Computed values

Within DFT-PBEsol, ZrW2AlC2 (P6_3/mmc) is found to have an E_form of -0.39 eV atom⁻¹.
Within PBEsol on HSE06 bands+SOC, CaBe2P2 (P-3m1) is found to have a directionally averaged electron mobility at 300 K of 90.13 cm²/(V s), a μn (⊥ c, T = 300 K) of 130.0 cm²/(V s), an electron mobility along the c axis at 300 K of 10.47 cm²/(V s), a hole mobility μh at 300 K (averaged over directions) of 235.8 cm²/(V s), a basal-plane μp at 300 K of 277.3 cm²/(V s) and a μh along c at 300 K of 153.0 cm²/(V s).
BaAl (Pm-3m) (using the BaMg cell parameters) was studied in HSE03, where its electronic DOS in a window of about ±0.2 eV centered on the Fermi energy equals 0.753 states/eV per atom and its average Fermi velocity equals 5.770 10⁵ m/s.
Within DFT-PBEsol, Ta2WV (P4/mmm) is found to have a ⟨ρλ⟩ (orientational average) of 4.929 10⁻¹⁶ Ω m², an in-plane ρλ product of 4.856 10⁻¹⁶ Ω m², a (ρλ)_c of 5.083 10⁻¹⁶ Ω m², a ν_VRH of 0.370, a longitudinal sound velocity vl (polycrystalline) of 4.497 km/s and a polycrystalline transverse sound velocity of 2.039 km/s.